Calculated properties

When the transition state for diffusion of O into the TiN(100) surface (1.4 O atoms/nm², between its most stable site up to 2.15 Å deep and that 2.15 to 4.3 Å deep) is calculated with rev-vdW-DF2, the height of the oxygen atom over the uppermost atoms of the pristine surface is -2.13 Å, the shortest d(O–N) is 1.38 Å, the shortest d(O–Ti) is 1.91 Å and the QTAIM charge of O is -0.93 e.
When an O atom (bonded to 1 In, 1 Ga and 1 Zn; 2.87 Å from the defect) at interstitial H (charge -1; as a hydroxyl; nearest metals Ga at 2.3 Å, Zn at 2.4 Å, In at 2.9 Å, Zn at 3.1 Å and In at 3.3 Å) in amorphous In-Ga-Zn oxide (In:Ga:Zn = 2:1:2) is calculated with LAK on r2SCAN geometries (remark: such values missed their lab check; a learned potential made the glass; the structure isn't a minimum in HSE06; metals trap two of the electrons, and in HSE06 such forms are almost never as stable as charge +1; includes a lasting rearrangement of the glass), the C_Q(¹⁷O) is 4.42 MHz.